DFT results

GaSe₂ [P1]; r²SCAN; Voigt–Reuss–Hill shear modulus: 16.00 GPa; Young's modulus (Voigt–Reuss–Hill average): 38.82 GPa; Poisson's ratio νH in the Hill approximation: 0.213; polycrystalline longitudinal elastic wave velocity vl: 3.008 km s⁻¹; transverse sound velocity vt of the polycrystalline aggregate: 1.816 km s⁻¹
Sn₃PtNi₁₂ [P4/mmm]; optPBE-vdW; total magnetic moment per atom: 0.06 μB/atom